- Mn2GeO4 [Pbam], at 300 K: r²SCAN+U median free path of the heat carriers 21 nm, median phonon group velocity (heat-carrying modes) 3.5 km s⁻¹, median relaxation time of heat-carrying phonons 5.2 ps
- ZnGaON [Pmc21, orthorhombic], at T = 300 K: r2SCAN median free path of the heat carriers 270 nm, median phonon group velocity (heat-carrying modes) 3.3 km s⁻¹, median relaxation time of heat-carrying phonons 67 ps
- palladium tin oxide Pd2SnO6 [C2/m, monoclinic], at T = 300 K: r²SCAN+rVV10 median free path of the heat carriers 77 nm, median phonon group velocity (heat-carrying modes) 4.2 km s⁻¹, median relaxation time of heat-carrying phonons 16 ps
- Ba4SbAsO [I4mm, tetragonal], at T = 300 K: r²SCAN+rVV10 median free path of the heat carriers 13 nm, median phonon group velocity (heat-carrying modes) 1.8 km s⁻¹, median relaxation time of heat-carrying phonons 6.7 ps
- sodium manganese chromium selenide Na2MnCr2Se6 [C2/m, monoclinic], at T = 600 K: r2SCAN median free path of the heat carriers 7.6 nm, median phonon group velocity (heat-carrying modes) 2.3 km s⁻¹, median relaxation time of heat-carrying phonons 3.1 ps
- manganese hexafluorozirconate [R-3, rhombohedral], at T = 300 K: r²SCAN+U median free path of the heat carriers 2.0 nm, median phonon group velocity (heat-carrying modes) 2.1 km s⁻¹, median relaxation time of heat-carrying phonons 0.90 ps
- Na2ZnGeO4 [Pc, monoclinic], at T = 300 K: r2SCAN median free path of the heat carriers 58 nm, median phonon group velocity (heat-carrying modes) 2.9 km s⁻¹, median relaxation time of heat-carrying phonons 16 ps
- zinc tin oxide Zn2Sn3O8 [P63mc, hexagonal], at T = 600 K: r2SCAN median free path of the heat carriers 27 nm, median phonon group velocity (heat-carrying modes) 3.0 km s⁻¹, median relaxation time of heat-carrying phonons 7.2 ps
- inverse spinel copper(II) gallate [Imma, orthorhombic], at T = 300 K: r2SCAN median free path of the heat carriers 150 nm, median phonon group velocity (heat-carrying modes) 3.8 km s⁻¹, median relaxation time of heat-carrying phonons 34 ps
- intermetallic Ir3Sn7 [Im-3m, cubic], at T = 600 K: r2SCAN median free path of the heat carriers 21 nm, median phonon group velocity (heat-carrying modes) 2.3 km s⁻¹, median relaxation time of heat-carrying phonons 6.4 ps
- yttrium scandium nitride Y5ScN6 [C2/m, monoclinic], at T = 300 K: r2SCAN median free path of the heat carriers 34 nm, median phonon group velocity (heat-carrying modes) 4.0 km s⁻¹, median relaxation time of heat-carrying phonons 6.9 ps
- barium cadmium bromide Ba2CdBr6 [P21/c, monoclinic], at T = 300 K: r²SCAN+rVV10 median free path of the heat carriers 17 nm, median phonon group velocity (heat-carrying modes) 1.4 km s⁻¹, median relaxation time of heat-carrying phonons 11 ps